First-principles data

KYSeTe (R3m) by PBEsol -> lowest ω_opt(Γ) (< 0 if imaginary) 96.94 cm⁻¹, average κ_L at 300 K 3.051 W/mK, κ_ph(300 K) perpendicular to the c axis 3.674 W/mK, phonon thermal conductivity along the c-axis at 300 K 1.805 W/mK, average lattice thermal conductivity of the isotopically pure crystal at 300 K 3.112 W/mK
ordered KSbS0.5TeSe0.5 (P1, no. 1) by r2SCAN+SOC -> calculated energy gap 1.14 eV
GaAl2N3 (P3m1, no. 156), (0001) biaxial strain, ε = -2% by PET-OMat-S (machine-learned potential) -> E_strained − E_unstrained 12.92 meV/atom, ⟨σ_∥⟩ (tension positive) -9.713 GPa
HfTaNbIr (F-43m, no. 216) by PET-OMAD-S (machine-learned potential) -> aggregate compressional wave velocity V_P 4.400 km s⁻¹, polycrystalline transverse sound velocity 2.264 km s⁻¹, θ_D^el 293.6 K
La2GaSi3 (Pmm2, no. 25) by r2SCAN+SOC -> volume per atom 22.1 Å³/atom
NiSn (P63/mmc, no. 194) by PBEsol+DMFT -> maximum long-time d-shell magnetic moment in the paramagnetic phase 0.058 μB, largest equal-time local magnetic moment of any d shell 0.970 μB, m*/m_band 1.204
ordered LiMg0.5Zn0.5As (P-4m2, no. 115) by PBEsol -> electron band mass 0.09 m_e
ordered Ga0.5In0.5S0.5Se0.5 (R3m, no. 160) by PBEsol -> lowest ω_opt(Γ) (< 0 if imaginary) 48.94 cm⁻¹
TiCuGa2 (P4/mmm, no. 123) by PBEsol+DMFT -> maximum long-time d-shell magnetic moment in the paramagnetic phase 0.148 μB, largest equal-time local magnetic moment of any d shell 1.655 μB, m*/m_band 1.144
Mg2TiSnO6 (R3, no. 146) by rigid-ion Morse (force field) -> volume per atom 11.0 Å³/atom
ordered Eu5Mg0.5Cd0.5 (I4/mmm, no. 139) by PBEsol -> formation energy from the elements -0.10 eV atom⁻¹
Mn3NiAs (P-4m2, no. 115) by r²SCAN -> DOS near E_F (about ±0.4 eV) 0.499 states/eV per atom, highest zone-center phonon frequency of the computed cell 292.3 cm⁻¹, maximum spin magnetic moment on a single atom 3.983 μB